Computed values

1. B₂Rh₅Ti₃ (space group P4/mbm, tetragonal): r2SCAN meta-GGA incompressibility 239 GPa
2. SrBi4Nb2O11Te (space group Pmc21): r2SCAN with the gap of HSE06, with independent particles extinction coefficient k of the film at 248 nm 1.71, real part of the film's complex refractive index at 248 nm 2.90
3. Br₃GeI₃Na₂Sn (space group R3, rhombohedral): r2SCAN meta-GGA optical dielectric constant calculated with r2SCAN 5.08
4. Al₂Te₅ (space group I4/m, tetragonal), temperature: 300, bands: hse06, carriers: electrons, doping: 19: strained cells' levels (r2SCAN, without spin-orbit coupling) electron deformation potential 2.7 eV